Simulation summary

Calculations on Ca2MoO4 (Pbca, No. 61) with hybrid DFT (HSE06) yield an electronic permittivity of 4.50, a refractive index of 2.12, a birefringence of 0.139, a reflectance below the gap of 0.129 and an electronic polarisability of 11.9 Å³ per formula unit.
Calculations on WTe3O12 (P2, No. 3) with DFT (r2SCAN) yield a highest polar longitudinal frequency of 935 cm-1.
Calculations on hole carriers in Ag2MgSnTe4 (I-42m, No. 121) with r2SCAN + SOC (remark: The undoped crystal's own electrons and holes change the coefficient by 10 μV/K or more up to 10¹⁹ per cm³ at 600 K and up to 10¹⁹ at 900 K, and the second set's often at heavier doping and lower temperature too. Those values, of which some even have their sign reversed, hang on the gap, and on giving electrons and holes the same relaxation time. r2SCAN usually makes a gap too narrow. HSE06 gives these bands a gap of 0.64 eV) yield a Seebeck coefficient at 300 K (doping 1e+18 per cm³) of 405 μV/K, a Seebeck coefficient at 300 K (doping 1e+19 per cm³) of 236 μV/K, a Seebeck coefficient at 300 K (doping 1e+20 per cm³) of 111 μV/K and a Seebeck coefficient at 300 K (doping 1e+21 per cm³) of 40 μV/K.
With PBEsol + SOC, we obtain for Ta3C2 (R-3m, No. 166) a superconducting gap of 0.020 meV, a London penetration depth of 46 nm, a coherence length of 5300 nm, a Sommerfeld coefficient with phonon enhancement of 4.1 mJ/(K² mol of formula units), a states of both spins at Fermi level of 0.26 per eV per atom and a plasma energy of 5.0 eV.
With DFT (r2SCAN), we obtain for KSb(PO4)2 (R-3, No. 148) an isochoric specific heat at 298 K of 0.564 J/(g K).
Calculations on LiCrW2O8 (C2/c, No. 15) (absolute temperature 300 K) with r2SCAN+U yield a cubic forces at classical thermal displacements percent of harmonic of 14, a four phonon percent of heat carrying phonons scattering of 7 and a tunnelling percent of conductivity of 8.
With DFT (r2SCAN), we obtain for SrMgZnF6 (P-31c, No. 163) a percent change of axes for 1 percent of volume (a) of 0.24 and a percent change of axes for 1 percent of volume (c) of 0.53.
Calculations on Ca2ZrWO6 (P21/c) with hybrid DFT (HSE06) yield an electronic permittivity of 5.06, a refractive index of 2.25, a birefringence of 0.062, a reflectance below the gap of 0.148 and an electronic polarisability of 17.2 Å³ per formula unit.